Crystal  Space group  System  Functional  Remark  Result
NiSi  Pnma  Cl trapped at a vacancy of Si, Cl next to 6 Ni, including the vacancy's formation, Cl taken from Cl2 gas, removed Si referred to the pure element  RPBE on rescaled r2SCAN geometries  not checked against measurements  heat of solution without zero-point correction 2.69 eV; E_sol incl. r2SCAN ZPE 2.72 eV
one Co atom incorporated in the a-SiC:H network with 42% H  -  q = 0, average of the lowest-energy sites of the cells  PBEsol on r2SCAN geometries  not checked against measurements; the glass is a bond-switching model; the glass settled further in some cells  heat of solution relative to bulk Co 1.26 eV; insertion energy relative to an isolated Co atom -4.56 eV
Cu  #225  I trapped at a vacancy, vacancy creation plus I insertion from an I2 gas reservoir, I–Cu coordination number 12  PBEsol on rescaled r2SCAN geometries  not checked against measurements  heat of solution without zero-point correction 2.49 eV; E_sol incl. r2SCAN ZPE 2.51 eV
Al2Cu  #140  substitutional silver on the aluminum site  r2SCAN  not checked against measurements  solution energy of Ag relative to bulk Ag and bulk Al 0.65 eV
AlN2Ti  #141  H trapped at a vacancy of N, H next to 3 Ti and 3 Al, including the vacancy's formation, H taken from H2 gas, removed N referred to the pure element  r2SCAN+rVV10 on rescaled r2SCAN geometries  not checked against measurements  heat of solution without zero-point correction 4.32 eV; E_sol incl. r2SCAN ZPE 4.34 eV
Si2W  #139  magnesium interstitial  r2SCAN  not checked against measurements; may not be converged with the cell's size; it pushes an atom of Si off its site  heat of solution of Mg from bulk magnesium 6.70 eV
additional aluminum atom in the amorphous La2Si2O7 matrix  -  charge +2, Fermi level at the gap centre, ⟨lowest-energy site⟩ averaged over the simulation cells  PBEsol on r2SCAN geometries  not checked against measurements; a learned potential made the glass; charge or spin leaves the guest in some cells  heat of solution relative to bulk Al -1.20 eV; insertion energy relative to an isolated Al atom -5.01 eV
additional rhodium atom in the amorphous W2C matrix  -  seeded in the largest open-volume sites and relaxed, site-averaged  PBEsol on r2SCAN geometries  not checked against measurements; a learned potential made the glass; the glass settled further at some sites  heat of solution relative to bulk Rh 0.23 eV
additional beryllium atom in the amorphous Al2O3 matrix  -  charge +2, Fermi level at the gap centre, ⟨lowest-energy site⟩ averaged over the simulation cells  r2SCAN+rVV10 on r2SCAN geometries  not checked against measurements; a learned potential made the glass; the glass settled further in some cells  heat of solution relative to bulk Be -2.05 eV; insertion energy relative to an isolated Be atom -5.94 eV
NTi2  #136  substitutional tin on the nitrogen site  optB86b-vdW on r2SCAN geometries  not checked against measurements  Sn impurity formation energy, referenced to bulk Sn and N2 9.61 eV
TiAl3  I4/mmm  Mn on Ti's site, rich limits set by the pure elements or spontaneous vacancies, ignoring other compounds  optB86b-vdW on r2SCAN geometries  not checked against measurements  solution energy of Mn under Ti-rich conditions, relative to bulk Mn 1.11 eV; solution energy of Mn under Al-rich conditions, relative to bulk Mn -0.49 eV
Si2Ta  #180  substitutional tungsten on the tantalum site, chemical potentials bounded by the elemental phases or spontaneous vacancy formation, competing compounds not considered  RPBE on r2SCAN geometries  not checked against measurements  solution energy of W under Ta-rich conditions, relative to bulk W 0.67 eV; solution energy of W under Si-rich conditions, relative to bulk W -0.66 eV